Computed values

Cd3ZnS4 (P3m1, No. 156), Zn-site Mn (site 1 of 2), 1 out of 6 by PET-OMat-S (machine-learned potential) -> ΔE_sub 0.33 eV
ZrInSb2 (Amm2), Ti substituting for Zr, 1 in 6 by DFT-r2SCAN -> ΔE_sub 1.11 eV
SrLa2SnO6 (R-3, No. 148), Sr-site K, 1 out of 4 by DFT-r2SCAN -> ΔE_sub 5.00 eV
CV2 (P-3m1, No. 164), C-site Cl, 1 out of 9 by DFT-r2SCAN (remark: doubtful) -> ΔE_sub 3.00 eV
CuMnBr6 (C2/m, No. 12), Cu-site Fe, 1 out of 4 by r²SCAN+rVV10 (remark: doubtful) -> ΔE_sub -1.38 eV
SbAsTe3 (Pnma), Bi substituting for Te (next to 1 As and 2 Sb), 1 in 24 by MS1 (remark: doubtful: it includes the strain energy of another functional's geometry) -> ΔE_sub 0.70 eV
antiperovskite Ca3GeN, Ge-site Pb, 1 out of 8 by OFR2 (remark: doubtful: it includes the strain energy of another functional's geometry) -> ΔE_sub -0.23 eV
B3As2Sb (I-4m2, No. 119), As-site Si, 1 out of 10 by DFT-PBEsol -> ΔE_sub 0.42 eV
BaSbGaS4 (P2_1/m, No. 11), Ga-site Ge, 1 out of 4 by PBEsol+D3(BJ) (remark: doubtful: it includes the strain energy of another functional's geometry) -> ΔE_sub 1.27 eV
Nb3In (Pm-3n), V substituting for In, 1 in 8 by DFT-PBEsol -> ΔE_sub -0.29 eV
ZrCuGe (Pnma), Ti substituting for Zr, 1 in 8 by DFT-r2SCAN -> ΔE_sub 0.68 eV
Cs2Mn3Te4 (Ibam, No. 72), Te-site Bi, 1 out of 16 by MS-PBEl (remark: not the ground state; doubtful: it includes the strain energy of another functional's geometry) -> ΔE_sub 1.99 eV
delta-Pd2Al3, Pd-site W, 1 out of 18 by optB86b-vdW (remark: doubtful: it includes the strain energy of another functional's geometry) -> ΔE_sub 3.44 eV
ScZrTe (P4/nmm), Hf substituting for Sc, 1 in 8 by mBEEF (remark: doubtful: it includes the strain energy of another functional's geometry) -> ΔE_sub 1.07 eV
SrV2O5 (Pmmn), Fe substituting for V, 1 in 8 by DFT-PBEsol (remark: doubtful: it relaxed to a cell whose proportions differ from the given one's by over 8%) -> ΔE_sub 3.03 eV
Ti4MoRu3 (P4/mmm, No. 123), Ti-site Hf (next to 8 Ru), 1 out of 16 by DFT-HSE06 -> ΔE_sub 0.27 eV
In2SbSe (P4/mmm, No. 123), In-site Pb (next to 2 Sb and 4 Se), 1 out of 16 by DFT-PBEsol (remark: doubtful) -> ΔE_sub 0.03 eV
FeIr2Pt (I-4m2), Co substituting for Fe, 1 in 8 by DFT-PBEsol -> ΔE_sub 0.31 eV
A15 Mo3Sn (Pm-3n, No. 223), Sn-site Lu, 1 out of 8 by MS-B86bl (remark: doubtful: it includes the strain energy of another functional's geometry) -> ΔE_sub 1.45 eV
Sr2IrZn (R3m), La substituting for Sr (site 1 of 2), 1 in 14 by r²SCAN+SOC (remark: doubtful: it includes the strain energy of another functional's geometry) -> ΔE_sub -0.49 eV
Ti4NbAl11 (P4mm, No. 99), Nb-site Zr, 1 out of 4 by DFT-PBEsol -> ΔE_sub -0.03 eV
Li3TaO4 (P2/c, No. 13), O-site P (5-fold site), 1 out of 16 by OFR2 (remark: doubtful: it includes the strain energy of another functional's geometry) -> ΔE_sub 7.27 eV
Ti6Rh7Al16 (Fm-3m), Ge substituting for Al (9-fold site), 1 in 16 by DFT (LDA) (remark: doubtful: it includes the strain energy of another functional's geometry) -> ΔE_sub -0.18 eV
In2GaSe2S (P3m1, No. 156), Se-site P (site 2 of 4), 1 out of 16 by HSE06+D3(BJ) (remark: doubtful: it includes the strain energy of another functional's geometry) -> ΔE_sub 2.19 eV
ZrMo2O8 (C2/c, No. 15), Zr-site Ta, 1 out of 4 by DFT-HSE06 (remark: doubtful: it includes the strain energy of another functional's geometry) -> ΔE_sub 2.79 eV
Y5ScSb6 (C2/m, No. 12), Sb-site Ge (site 2 of 2), 1 out of 18 by BEEF-vdW (remark: doubtful: it includes the strain energy of another functional's geometry) -> ΔE_sub 0.91 eV
Ti4AuIn3 (P4/mmm, No. 123), In-site Sn (site 2 of 2), 1 out of 12 by PET-MAD-S 1.6 (machine-learned potential) -> ΔE_sub -0.06 eV
Pb4Sn2S3Te3 (P3m1, No. 156), Sn-site Al (next to 3 S and 3 Te), 1 out of 6 by DFT-HSE06 (remark: doubtful: it includes the strain energy of another functional's geometry) -> ΔE_sub -0.12 eV
YRu2Zn2C (P4/mmm), N substituting for C, 1 in 4 by DFT-HSE06 -> ΔE_sub -0.20 eV
RhIn2S4 (Imma, No. 74), S-site Cl (next to 3 In and 1 Rh), 1 out of 16 by PET-OMAD-S (machine-learned potential) -> ΔE_sub -0.36 eV
AgCuAsO4 (I-4, No. 82), Ag-site Pb, 1 out of 4 by DFT-PBEsol -> ΔE_sub -1.76 eV
MoSeTe (Imm2, No. 44), Se-site Bi (site 2 of 2), 1 out of 8 by BEEF-vdW (remark: doubtful: it includes the strain energy of another functional's geometry) -> ΔE_sub 1.97 eV